Calculated properties

r2SCAN+rVV10 gives Cu2Ge2Te3 in R-3m a theoretical Eg of 0.3 eV.

r2SCAN+rVV10 predicts that In2Se3 in R3m has a shear modulus μ of 16 GPa and a Young's modulus E of 41 GPa.

r2SCAN+U gives Fe6Li9O32P8V in Pm (remark: the magnetic order is undecided) a total magnetic moment per atom of 0.0 μB per atom.

r²SCAN predicts that Zn7Be7Se10S4 in Cc has a theoretical density of 4.52 g cm⁻³, a decomposition energy (negative if stable) of 40 meV/atom and a crystal binding energy relative to isolated atoms of 3.58 eV per atom.

r²SCAN predicts that AlGaPd in P4/nmm has an E_f of -0.5 eV per atom.

HSE06 gives N7O3Sc9 in Cm a theoretical Eg of 1.8 eV.

r²SCAN gives MnPdPt in Pmm2 (remark: the magnetic order is undecided) a maximum atomic magnetic moment μ_max of 4.16 Bohr magnetons, a Js of 0.00 T, a modulus of the electron spin polarization P(EF) of 0.00 % and an energy advantage of parallel spin alignment over the best alternative arrangement of -137.1 meV per magnetic atom.

r2SCAN+rVV10 predicts that the (001) KMgSb surface in P4/nmm has a surface energy of 0.2 J m-2.

HSE06 predicts that ScBe4C2N in P21/m has a theoretical smallest direct band-gap energy Eg,dir of 1.32 eV.

r²SCAN predicts that GaO3Y in I41/a (spin polarisation off) has an E_f of -3.0 eV per atom.

r2SCAN+U predicts that Fe5O8Zn in F-43m has a shear modulus μ of 69 GPa and a Young's modulus E of 183 GPa.

r2SCAN+U gives CaMo2O4 in Fd-3m a spin-spiral energy gain over the lowest collinear state of 0.0 meV per magnetic atom, an angular deviation δθ from collinearity for the nearest twisted spin pair in the magnetic spiral of 0.00 degrees and a spin-spiral rotation angle per unit length of 0 ° per nm.

r²SCAN gives CoMoN3Sr in P21/c a theoretical density of 5.40 g cm⁻³, a decomposition energy (negative if stable) of 57 meV/atom and a crystal binding energy relative to isolated atoms of 5.03 eV per atom.

r2SCAN+rVV10 predicts that SrCaAg2Bi2 in P21/m has an E_f of -0.7 eV per atom.

r2SCAN+rVV10 predicts that the (101) AsAuCu2S4 surface in I-42m has an E_vac − E_VBM of 5.3 eV.

r²SCAN gives GaGe2Mn2Zn in P4mm a theoretical density of 6.76 g cm⁻³, a decomposition energy (negative if stable) of 33 meV/atom, a crystal binding energy relative to isolated atoms of 3.19 eV per atom and an electronic DOS g(EF) of 0.32 per eV per atom.